Calculated properties

Task: estimate the DFT-r2SCAN result for Ge3La2Pt4Zr [P-4m2, #115].
Answer: La 5d orbital occupancy per atom 2.1, centre of gravity of the occupied La 5d states with respect to the Fermi energy -2.59 eV, La 4f orbital occupancy per atom 0.2, centre of gravity of the occupied La 4f states with respect to the Fermi energy -2.13 eV, Zr 4d orbital occupancy per atom 3.0 and centre of gravity of the occupied Zr 4d states with respect to the Fermi energy -2.67 eV

Q: What does DFT-r2SCAN give for CPuRe2Si [Cmcm, #63]?
A: The plasma frequency is 2.37 eV, the rms Fermi velocity ⟨v_F²⟩^(1/2) is 2.32 ×10⁵ m/s, the resistivity–mean free path product (ρλ) is 23.0 ×10⁻¹⁶ Ω m², the minimum plasma frequency is 1.61 eV, the plasma frequency along the direction where it is highest is 3.10 eV and the resistivity × MFP along the best axis is 14.4 ×10⁻¹⁶ Ω m².

Task: estimate the DFT-r2SCAN result for Au3GaZn4 [P4/mmm, #123].
Answer: shortest Au–Ga distance 2.69 Å, shortest Zn–Zn bond length 2.71 Å and shortest Au–Zn distance 2.73 Å

Task: estimate the r²SCAN+rVV10 result for CrH12N4O4Pd [I41/amd, #141].
Answer: shortest N–H distance 1.03 Å, shortest Cr–O distance 1.64 Å and shortest Pd–N distance 2.04 Å